| Compound | Space group | Case | Method | Remark | Result |
|---|---|---|---|---|---|
| alpha-alumina | R-3c | Ru substituting for Al, in its lowest form at each charge | DD-r²SCAN | the supercell may bias an open shell's anisotropy; not checked against measurements | slope of the formation energy with tensile biaxial strain in the (001) plane (charge +1, Fermi level at the valence band top) -75 meV/%; slope of the formation energy with tensile strain under uniaxial stress along [100] (charge +1, Fermi level at the valence band top, minimum over orientations) -37 meV/%; slope of the formation energy with tensile strain under uniaxial stress along [100] (charge +1, Fermi level at the valence band top, maximum over orientations) -10 meV/% |
| hafnium oxide | Pca2_1 | vacant O site paired with F substituting for O, in its lowest form at each charge | DD-r²SCAN | the supercell may bias an open shell's anisotropy; not checked against measurements | slope of the formation energy with tensile biaxial strain in the (001) plane (charge 0) 9 meV/%; slope of the formation energy with tensile strain under uniaxial stress along [100] (charge 0) 11 meV/% |
| β-silicon nitride | P6_3/m | Zn substituting for Si, in its lowest form at each charge | DD-r²SCAN | the supercell may bias an open shell's anisotropy; not checked against measurements | slope of the formation energy with tensile biaxial strain in the (001) plane (charge 0) -254 meV/%; slope of the formation energy with tensile strain under uniaxial stress along [100] (charge 0, minimum over orientations) -144 meV/%; slope of the formation energy with tensile strain under uniaxial stress along [100] (charge 0, maximum over orientations) -10 meV/% |
| alpha-quartz SiO2 | P3221 | Al on Si's site, in its lowest form at each charge | HSE06 | the supercell may bias an open shell's anisotropy; not checked against measurements | slope of the formation energy with tensile biaxial strain in the (001) plane (charge +1, Fermi level at the valence band top) -31 meV/%; slope of the formation energy with tensile strain under uniaxial stress along [100] (charge +1, Fermi level at the valence band top, minimum over orientations) -27 meV/%; slope of the formation energy with tensile strain under uniaxial stress along [100] (charge +1, Fermi level at the valence band top, maximum over orientations) 10 meV/% |
| InGaZnO4 | P2/m | Ga on Zn's site next to N on O's site, with its cations ordered, in its lowest form at each charge | r2SCAN | the supercell may bias an open shell's anisotropy; not checked against measurements | slope of the formation energy with tensile biaxial strain in the (001) plane (charge +1, Fermi level at the valence band top) 83 meV/%; slope of the formation energy with tensile strain under uniaxial stress along [100] (charge +1, Fermi level at the valence band top) 23 meV/% |